First-principles data

We ran PET-OMAD-S (machine-learned potential) on Nb2AlC MAX phase (space group P63/mmc) and found that its ΔHf is -0.58 eV/atom.

When Ti₂MoN₃ (space group P-3m1) is calculated with SevenNet-0 (machine-learned potential), the ΔHf is -1.26 eV/atom.

When HTiS2 (space group Cmcm) is calculated with PET-OMat-S (machine-learned potential), the ΔHf is -0.89 eV/atom.

We ran PET-OMAD-S (machine-learned potential) on In₂GaPAs₂ (space group P3m1) and found that its ΔHf is -0.20 eV/atom.

When HfMoSe₄ (space group P2/m) is calculated with PBE+D3(BJ), the ΔHf is -0.82 eV/atom.

We ran SevenNet-0+D3(BJ) (machine-learned potential) on orthorhombic LaInO3 (space group Pnma) and found that its ΔHf is -2.64 eV/atom.

When zinc metasilicate (space group Ibam) is calculated with MACE-MPA-0 (machine-learned potential), the ΔHf is -2.40 eV/atom. As measured, ZnSiO3 (phase not stated) has a formation enthalpy of -306.95 kcal/mol, or -2.6621 eV/atom (298 K).

When GeBiSb₃Te₇ (space group P3m1) is calculated with LDA (remark: doubtful: it includes the strain energy of another functional's geometry), the ΔHf is -0.11 eV/atom.

We ran LAK on ScPb2NbO6 (space group Amm2) and found that its ΔHf is -2.61 eV/atom.

We ran GGA-PBE on Na4LiH5 (space group I4/mmm) and found that its ΔHf is -0.21 eV/atom.

We ran MACE-MPA-0 (machine-learned potential) on MnNiS₂ (space group Fd-3m) and found that its ΔHf is -0.36 eV/atom.

We ran GGA-PBEsol on LaGaSb₂ (space group C222₁) and found that its ΔHf is -0.72 eV/atom.

We ran PET-OMat-S (machine-learned potential) on MgVPCl (space group P4/mmm) and found that its ΔHf is -0.51 eV/atom.

We ran SevenNet-0 (machine-learned potential) on PtCoAl₂ (space group P4/mmm) and found that its ΔHf is -0.81 eV/atom.

We ran PET-OMAD-S (machine-learned potential) on K₃BrI₂ (space group P4/mmm) and found that its ΔHf is -1.62 eV/atom.

When TaWSi₂C₄ (space group P3m1) is calculated with GGA-PBE, the ΔHf is 0.11 eV/atom.

When HgPbS₂ (space group P-6m2) is calculated with rev-vdW-DF2, the ΔHf is -0.16 eV/atom.

When Mg₄Cd₃O₇ (space group R-3m) is calculated with GGA-PBE, the ΔHf is -1.91 eV/atom.

We ran GGA-PBEsol on Zr₂CSi (space group R-3m) and found that its ΔHf is -0.79 eV/atom.

We ran r²SCAN on KBiHf₂O₆ (space group Amm2) (remark: doubtful: it includes the strain energy of another functional's geometry) and found that its ΔHf is -2.98 eV/atom.

When TiP-type zirconium monophosphide is calculated with RPBE, the ΔHf is -1.41 eV/atom.

When BaCaZr2O6 (space group P4/mmm) is calculated with vdW-DF-cx (remark: doubtful: it includes the strain energy of another functional's geometry), the ΔHf is -3.50 eV/atom.

We ran r²SCAN on beta-tin(II) sulfide (space group Cmcm) (remark: doubtful: it includes the strain energy of another functional's geometry) and found that its ΔHf is -0.45 eV/atom. Experimentally, SnS (Pnma) has a formation enthalpy of -23 kcal/mol.

When Cd₄Pb₂S₅Te (space group P3m1) is calculated with GGA-PBE, the ΔHf is -0.50 eV/atom.

We ran PET-OMat-S (machine-learned potential) on VTa (space group P-3m1) and found that its ΔHf is 0.32 eV/atom.

When Hg₃Li (space group P6₃/mmc) is calculated with LDA (remark: doubtful: it relaxed to a cell whose proportions differ from the given one's by over 8%), the ΔHf is -0.37 eV/atom. Experiment gives Hg3Li (P63/mmc) a formation enthalpy of -26.8 kcal/mol.

When Ti₄InAl₃ (space group Cmmm) is calculated with PET-OMAD-S (machine-learned potential), the ΔHf is -0.35 eV/atom.

We ran LDA on TiPTe₃ (space group R-3) (remark: doubtful: it includes the strain energy of another functional's geometry) and found that its ΔHf is -0.25 eV/atom.

When NaInRe₂O₈ (space group I-4) is calculated with SevenNet-l3i5 (machine-learned potential), the ΔHf is -1.62 eV/atom.

We ran LDA on Co₃Ni₃Cd₂C₂ (space group Pmmm) and found that its ΔHf is -0.03 eV/atom.

We ran r²SCAN on beta1-Cu3Al (space group Fm-3m) and found that its ΔHf is -0.19 eV/atom. As measured, Cu3Al (phase not stated) has a formation enthalpy of -16.8 kcal/mol (298 K).

When K₂VF₅ (space group C2/m) is calculated with PBE+U, the ΔHf is -3.21 eV/atom.